Computed values

[ωB97M-V//r2SCAN+rVV10] amorphous SiO2 with 4.1 OH per nm², HfCl4 adsorbed on a full inhibitor layer of tris(dimethylamino)(methyl)silane (bound by SiMe(NMe2)3 + H* → SiC5H15N2* + C2H7N; 1.4 per nm²), less one molecule per cell,, 1.45 nm² cell (remark: not checked against measurements; one patch of a glass that a learned potential made; the slab has a lower form): E_ads of the molecule (negative = bound) = -1.58 eV